formula  system  functional  shortest bond from adsorbate Ge to surface Rh [Å]
GeH4 adsorbed on bare Rh(111)  coverage 1.01 per nm², reacted: split into GeH (on Rh) and 3 × H (on Rh), 3 Ge-H bonds opened  RPBE  2.40